With r2SCAN meta-GGA, we obtain for hexagonal trisilicon tetranitride (P6_3/m) (β-Si3N4 type, under purely uniaxial compressive stress along [2-1-10]) (remark: the structure may change to another form before the highest stress) a transverse strain (perpendicular to the load and to [0001], at 14.5% compressive strain) of 5.6 %, a transverse strain (perpendicular to the load and to [0001], at 14.8% compressive strain) of 5.5 %, a transverse strain (perpendicular to the load and to [0001], at 15% compressive strain) of 5.7 %, a transverse strain (perpendicular to the load and to [0001], at 15.2% compressive strain) of 5.7 %, a transverse strain (perpendicular to the load and to [0001], at 15.5% compressive strain) of 5.8 % and a transverse strain (perpendicular to the load and to [0001], at 15.8% compressive strain) of 5.8 %.
Calculations on an ordered substitutional alloy with Mg occupying 1/16 of the Si sites in elemental silicon (Fd-3m) (neutral Si15Mg supercell, space group F-43m, uniaxial tension along [111], all other stress components relaxed) with r2SCAN meta-GGA yield a transverse strain (along [1-10], at 1% tensile strain) of -0.3 %, a transverse strain (along [1-10], at 2.5% tensile strain) of -0.8 %, a transverse strain (along [1-10], at 5% tensile strain) of -1.5 %, a transverse strain (along [1-10], at 7.5% tensile strain) of -2.0 %, a transverse strain (along [1-10], at 10% tensile strain) of -2.4 % and a transverse strain (along [1-10], at 12.5% tensile strain) of -2.7 %.